PET-OMat-S (machine-learned potential) predicts that a neutral Hf-on-Au antisite in Hf4AuSnN2 in P-6m2 (32-atom cell, from the pure elements) has a formation energy of 1.3 eV. PET-OMAD-S (machine-learned potential) gives a neutral interstitial N atom in tetragonal CaPtAuAl₂ in P4/nmm (30-atom cell, from the pure elements) a formation energy of 0.1 eV. HSE predicts that a neutral Sn vacancy (site 2 of 2) in SnGe3 in R3m (32-atom cell, Ge-rich) (remark: doubtful: it includes the strain energy of another functional's geometry) has a formation energy of 3.0 eV. MACE-MPA-0 (machine-learned potential) predicts that a neutral vacancy on the Tl sublattice in monoclinic NaTlCdTe₂ in C2/m (30-atom cell, from the pure elements) has a formation energy of 0.8 eV. r²SCAN predicts that neutral interstitial Sb in hexagonal Ba₅Sb₃ in P6₃/mcm (32-atom cell, Sb-rich) has a formation energy of -1.8 eV. r²SCAN+D3(BJ)-ATM+SOC predicts that a neutral vacancy on the In sublattice (site 4 of 5) in orthorhombic In₅GaP₃As₃ in Pmm2 (24-atom cell, from the pure elements) (remark: doubtful: it includes the strain energy of another functional's geometry) has a formation energy of 4.0 eV. MACE-MPA-0 (machine-learned potential) gives a neutral Ga-on-C antisite in Nb4GaC2 in R-3m (28-atom cell, from the pure elements) a formation energy of 4.0 eV. HSE gives a neutral Al-on-Pt antisite (4-fold site) in La2Pt3Al4Sn in P-4m2 (30-atom cell, from the pure elements) (remark: doubtful: it includes the strain energy of another functional's geometry) a formation energy of 1.4 eV. r²SCAN predicts that a neutral vacancy on the Si sublattice (site 2 of 4) in monoclinic TaSi₂C₃ in Cm (36-atom cell, from the pure elements) has a formation energy of 2.6 eV. HSE predicts that neutral interstitial Hf in hexagonal HfZr₂ in P6/mmm (36-atom cell, Zr-rich) (remark: doubtful: it includes the strain energy of another functional's geometry) has a formation energy of 5.2 eV. HSE gives a neutral Cu antisite on the Al site in tetragonal CuGaAl in P4/nmm (24-atom cell, from the pure elements) (remark: doubtful: it includes the strain energy of another functional's geometry) a formation energy of 0.7 eV. optB86b-vdW predicts that a neutral vacancy on the Si sublattice in ThCr2Si2-type SrCo₂Si₂ in I4/mmm (25-atom cell, from the pure elements) (remark: doubtful: it includes the strain energy of another functional's geometry) has a formation energy of 3.3 eV. MACE-MPA-0 (machine-learned potential) gives a neutral P antisite on the Al site (site 2 of 2) in monoclinic In₂AlP₃ in Pm (24-atom cell, from the pure elements) a formation energy of 2.4 eV. optB88-vdW gives a neutral Pt vacancy (next to 1 S, 3 Se and 2 Te) in Pt4SSe5Te2 in Pm (24-atom cell, from the pure elements) (remark: doubtful: it includes the strain energy of another functional's geometry) a formation energy of 2.1 eV. GGA-PBEsol predicts that a neutral Al-on-Pt antisite in TiPtCuAl in F-43m (32-atom cell, from the pure elements) has a formation energy of 2.3 eV. r²SCAN predicts that a neutral Zr-on-Mg antisite (next to 5 Au, 4 Mg and 4 Zr) in Mg3ZrAu2 in Pmc21 (24-atom cell, from the pure elements) (remark: doubtful: it includes the strain energy of another functional's geometry) has a formation energy of 0.5 eV.